| Formula | Symmetry | System | Theory | Result |
|---|---|---|---|---|
| TeOF2 | P2_1 | - | r²SCAN+rVV10 | r.m.s. amplitude of vibration of fluorine parallel to the a axis at 298 K 0.160 Å; u_rms(F) along b at 298 K 0.155 Å; r.m.s. amplitude of thermal vibration of F along the c-axis at T = 298 K 0.158 Å |
| yttrium carbodiimide (Y2(CN2)3) | R-3c | Mn-on-Y substitution, chemical potentials set by the host's decomposition products | r²SCAN with HSE06 band edges | formation energy at the VBM for charge state +1 1.17 eV |